r²SCAN+rVV10 predicts that Hg3ZnS4 (space group P-43m) has a rigidity modulus of 17 GPa and a Young's modulus E of 47 GPa.

a search for surface states (r²SCAN+rVV10) gives Zn5In2Te8 (space group I-4m2) (remark: may differ on a face or cut of like energy) a calculated intrusion of empty surface bands into the bulk gap of 0.00 eV, a calculated extent of occupied surface states into the band gap of 0.00 eV and a calculated energy range of the band gap covered by surface states of 0.00 eV.

r2SCAN gives the (010) facet of Al3GeCN3 (space group Pm) an ionization potential (IP) of 4.6 eV.

r²SCAN+rVV10 predicts that the (0001) facet of Ca2Pt3O8 (space group R-3m) has a surface energy of 1.1 J/m^2.

r2SCAN gives Ba3Sc2O5Se (space group P4/mmm) a D_calc of 5.47 g cm⁻³, a decomposition energy (negative if stable) of -13 meV atom⁻¹ and a cohesion energy of 6.07 eV per atom.

r2SCAN gives the (10-1) surface of Ti3NiSi3 (space group C2/m) (no spin) an E_vac − EF of 3.8 eV.

r2SCAN predicts that the (110) facet of ZrTiAs (space group I4/mmm) has a surface energy of 1.8 J/m^2.

r2SCAN gives Tl3VSe4 (space group I-43m) an electron density-of-states effective mass of 6.30 m_0, a density of states effective mass of holes mdh of 6.85 m_0, a minimum energy separation to the next conduction band for states near the CBM of 0.00 eV, an electron effective mass in the lightest direction of 2.14 m_0, a maximum directional electron effective mass of 2.14 m_0 and an energy separation between the CBM and the opposite-spin conduction band edge of 0.00 eV.

r²SCAN+rVV10 predicts that Sc2BiTe (space group P6_3/mmc) (elements: metals) has a lowest energy change on exchanging the positions of two dissimilar atoms of 0.02 eV.

r2SCAN predicts that La3Ag3Bi4 (space group I-43d) has a rigidity modulus of 33 GPa and a Young's modulus E of 84 GPa.

r2SCAN predicts that CdZn3S4 (space group P-43m) has a rigidity modulus of 29 GPa and a Young's modulus E of 77 GPa.

r2SCAN gives a neutral selenium vacancy (V_Se) in Zn3Ga2Se6 (space group C2) (Se-rich limit) an energy of formation of 2.7 eV.